Hf3RuN (Cmcm)
functional: DFT (r2SCAN)
states at Fermi level with spin-orbit coupling: 0.81 per eV per atom
cohesive energy with spin-orbit coupling: 6.89 eV/atom

CaAgCu₂F₈ (I4̄, #82)
functional: DFT (r2SCAN)
nearest neighbours (Cu–F): 1.87 Å
nearest neighbours (Ag–F): 2.20 Å
nearest neighbours (Ca–F): 2.21 Å

MnTi₃O₈ (P6₃mc, #186)
functional: r2SCAN+SOC
magnetic anisotropy constant: -0.097 MJ/m³
magnetic anisotropy energy: -0.080 meV per magnetic atom
spin magnetisation: 0.27 T

VCrRhIr (Pmmm, #47)
functional: DFT (r2SCAN)
shear modulus: 124 GPa
Young's modulus: 317 GPa
Poisson ratio: 0.28
density: 12.2 g/cm³
hydrostatic bulk modulus: 241 GPa
universal anisotropy index: 0.47

Mn7InN2 (P4/mmm)
functional: DFT (r2SCAN)
log moment slope with log volume: 0.75
hydrostatic bulk modulus: 107 GPa

ScAmSe₃ (Cmcm, #63)
functional: DFT (r2SCAN)
states at Fermi level with spin-orbit coupling: 1.03 per eV per atom

Sr₂PdSn₆ (Amm2, #38)
functional: DFT (r2SCAN)
permittivity at 633 nm (ε1): -2.3
permittivity at 633 nm (ε2): 16

C10H6Cl4CuI2N2 (C2/m)
functional: r2SCAN+rVV10
mean Bader basin volume (Cu): 10.9 Å³
mean Bader basin volume (C): 9.9 Å³
mean Bader basin volume (N): 11.9 Å³
mean Bader basin volume (H): 6.1 Å³
mean Bader basin volume (I): 44.6 Å³
mean Bader basin volume (Cl): 28.8 Å³

La2RuCu3Ga4 (P-4m2)
functional: DFT (r2SCAN)
permittivity at 633 nm (ε1): -7.8
permittivity at 633 nm (ε2): 17

Y₃O₃Te (R3̄, #148)
functional: DFT (r2SCAN)
electrons per atom (filled shells, Te 5p): 4.7
band centre from the valence band top (filled shells, Te 5p): -3.51 eV

Au₄Ge₂Bi₃ (P1̄, #2)
functional: DFT (r2SCAN)
electrons per atom (filled shells, Bi 6s): 1.9
band centre from the Fermi level (filled shells, Bi 6s): -10.98 eV
electrons per atom (filled shells, Bi 6p): 3.1
band centre from the Fermi level (filled shells, Bi 6p): -3.22 eV

PbAl₃(BO₃)₄ (R32, #155)
functional: DFT (r2SCAN)
electrons per atom (filled shells, B 2p): 1.0
band centre from the Fermi level (filled shells, B 2p): -5.85 eV
electrons per atom (filled shells, O 2p): 5.0
band centre from the Fermi level (filled shells, O 2p): -4.11 eV